PBEsol ΔSCF on r2SCAN+rVV10 geometries predicts that an F atom (bonded to W; accepting an H bond from O; one of 4 alike) of intact adsorbed WOF4 on (101) face of alpha-cristobalite SiO2 carrying 4.9 hydroxyls per square nanometre as single silanols (0.61 nm⁻² coverage) (remark: not checked against measurements) has a F 1s binding energy shift relative to F bonded to W in gas-phase WOF4 of -1.25 eV.